Computed values

r²SCAN+rVV10 predicts that orthorhombic C12H8Br2CoN4 (space group Pnnm, orthorhombic) has a quadrupole coupling size (Br) of 122 MHz and a highest NQR line (Br) of 61.0 MHz.
r²SCAN predicts that hexagonal BrCaHO (space group P63mc, hexagonal) has a quadrupole coupling size (O) of 7.21 MHz, a highest NQR line (O) of 2.16 MHz, a field gradient Vzz (H) of 4.25 ×10²¹ V/m², a field gradient's asymmetry (H) of 0.00, a quadrupole coupling size (H) of 0.294 MHz and a highest NQR line (H) of 0.220 MHz.
r²SCAN+rVV10 gives monoclinic CeCs2Li2Se4 (space group C2/m, monoclinic) a quadrupole coupling size (Li) of 0.048 MHz, a highest NQR line (Li) of 0.026 MHz, a field gradient Vzz (Ce) of 8.09 ×10²¹ V/m² and a field gradient's asymmetry (Ce) of 0.27.
r²SCAN gives tetragonal Al3LaSc2 (space group P4/mmm, tetragonal) a quadrupole coupling size (Sc) of 2.19 MHz and a highest NQR line (Sc) of 0.469 MHz.
r²SCAN+U gives trigonal Br6Ce2Cs (space group P-31m, trigonal) a quadrupole coupling size (Br) of 42.9 MHz and a highest NQR line (Br) of 21.6 MHz.
r²SCAN gives Ti8GaSb2 (space group C2/m) a quadrupole coupling size (Sb) of 80.1 MHz and a highest NQR line (Sb) of 23.8 MHz.
r²SCAN predicts that CaAlGe2 (space group P-3m1) has a quadrupole coupling size (Al) of 1.95 MHz and a highest NQR line (Al) of 0.584 MHz.
r²SCAN+rVV10 gives monoclinic Au2Bi6NiPd (space group P21/c, monoclinic) a quadrupole coupling size (Pd) of 46.7 MHz and a highest NQR line (Pd) of 13.6 MHz.
r²SCAN gives monoclinic BaBi2Ni2 (space group C2/m, monoclinic) a quadrupole coupling size (Ni) of 6.25 MHz, a highest NQR line (Ni) of 3.58 MHz, a field gradient Vzz (Bi) of 55.4 ×10²¹ V/m², a field gradient's asymmetry (Bi) of 0.40, a quadrupole coupling size (Bi) of 566 MHz and a highest NQR line (Bi) of 93.1 MHz.
r²SCAN+U predicts that rhombohedral B3Ba3FeO9 (space group R-3, rhombohedral) has a quadrupole coupling size (B) of 2.64 MHz and a highest NQR line (B) of 1.32 MHz.
r²SCAN+rVV10 gives orthorhombic GaMnS5Sn2 (space group Cmc21, orthorhombic) a quadrupole coupling size (Ga) of 4.27 MHz and a highest NQR line (Ga) of 2.20 MHz.
r²SCAN+rVV10 predicts that orthorhombic CaCl3FRb2 (space group Immm, orthorhombic) has a quadrupole coupling size (Ca) of 5.08 MHz, a highest NQR line (Ca) of 1.09 MHz, a field gradient Vzz (F) of 0.75 ×10²¹ V/m² and a field gradient's asymmetry (F) of 0.65.